LAK on r2SCAN geometries predicts that a Zn atom (neighbours O at 1.85, 1.95 and 2.01 Å; nearest metal In at 2.99 Å; 2.25 Å from the defect) at an O vacancy with one H 3.1 Å away (charge 0; as H on metal; the missing O was bonded to 1 In, 1 Ga and 1 Zn; the metals nearest to the vacant site are In at 1.7 Å, Zn at 2.2 Å, Zn at 3.2 Å, In at 3.4 Å and Ga at 3.4 Å) in amorphous InGaZnO4 of low density (4.75 g/cm³) (remark: a learned potential made the glass; this form is never the stable one in HSE06) has a N_s↑ − N_s↓ in the atom's PAW sphere of 0.001 electrons, a p-orbital spin population in the atom's PAW sphere of 0.003 electrons and an atomic d spin population ρ_d within the PAW radius of 0.006 electrons.
r2SCAN ΔSCF on HSE06 geometries predicts that an O atom (bonded to 1 Mg at 2.10 Å and 3 In at 2.10 to 2.23 Å; bonded to the added Mg; 2.4 Å into the bixbyite In2O3 from the interface) at Mg on In's site with added H (charge 0; 3.8 Å into the bixbyite In2O3 from the interface) in a stack of Al2O3 (amorphous) on In2O3(001) (bixbyite) (remark: atoms' shifts narrowly missed their lab check; one small model of the interface) has a core-level O 1s binding-energy shift (relative to the mean line inside the bixbyite In2O3 without the defect) of -0.25 eV.
r2SCAN+rVV10 predicts that initially clean amorphous Al2O3 with 5.4 O atoms per nm² each replaced by 2 F (1.11 nm² cell) (remark: a rebuilt layer, which a real surface needn't reach; one patch of a glass that a learned potential made; the slab may be too thin) has a change in the vacuum level from the unmodified surface, with potentials aligned deep in the slab of 1.69 eV.
RPBE//r2SCAN+rVV10 predicts that the etch step (*O)3Si(NH2) + H2O(g) → (*O)3Si(OH) + NH3(g) (H2O replacing NH2) on α-cristobalite SiO2(101) surface with 4.9 NH2 groups per nm² (1.63 nm² cell) (remark: not checked against measurements; the surface is metastable, as it has a lower form) has a ΔE_ads prior to reaction (< 0 when bound) of -0.21 eV, a ΔE_rxn with reactants and products at infinite separation of -0.36 eV, a reaction energy ΔE at the most favourable site found (isolated reactants to isolated products) of -0.56 eV and an E(adsorbed products) − E(separated reactants) of -0.33 eV.
r²SCAN predicts that Ta substituting for Ru at the Σ3 (111)[1-10] symmetric tilt grain boundary in CsCl-type RuAl (1.62 solute atoms per nm²) has a smallest distance between an tantalum atom and any ruthenium atom of 2.40 Å, a smallest distance between an tantalum atom and any aluminum atom of 2.66 Å, a Bader-analysis charge state of the tantalum solute (negative = electrons gained) of 0.79 e and a dilation normal to the GB plane relative to the clean GB of 0.06 Å.
ωB97M-V//ωB97X-D3(BJ) predicts that the gas-phase dissociation AlMe2(NC4H8)⁺ → AlMe2⁺ + NC4H8 (ligand: pyrrolidino) (remark: not checked against measurements) has an E_diss at 0 K of 2.68 eV.
PBEsol on HSE06 geometries gives carbon replacing boron paired with a missing nitrogen atom in h-boron nitride (at the measured lattice, charge -1, spin 1/2, about C1 symmetry, nucleus: N with 2 B at 1.47 to 1.56 Å and 1 C at 1.60 Å, 1.6 Å from the atom with the most spin) (remark: this charge is never the stable one) an isotropic ¹⁴N hfcc of -2.61 MHz, an axial part b of the ¹⁴N hyperfine interaction (A∥ = a_iso + 2b) of 3.55 MHz, a C_Q(¹⁴N) of 3.13 MHz and a ∫(ρ↑ − ρ↓) dV over the atom's Voronoi cell of 0.058 electrons.
rev-vdW-DF2 gives the reaction AlH3(N(CH3)3)* → AlH3* + N(CH3)3* on Al-terminated θ-CuAl2(001) precovered with 21.9 Cu per nm² (1.46 nm² cell) (remark: this method missed its lab check on clean surfaces' barriers; the surface itself rearranges; the layer rearranges into a lower form than its reference; an adsorbed state may be short-lived; it may split as it lands; the layer has a lower arrangement that the search missed; counts from the reactant's rearranged layer; the layer is metastable) a transition-state energy relative to the adsorbed reactant of 0.76 eV.